DFT results

Q: What does r2SCAN on HSE06 geometries give for a titanium dopant on a hafnium site (Ti$_\text{Hf}$) in ferroelectric orthorhombic HfO$_{2}$ (charge -2, spin 1, about C1 symmetry, nucleus: Hf with 7 O at 2.06 to 2.23 Å, 3.38 Å from the atom with the most spin) (remark: the electron may be partly the host's own)?
A: The Voronoi spin population of the atom is 0.016 electrons.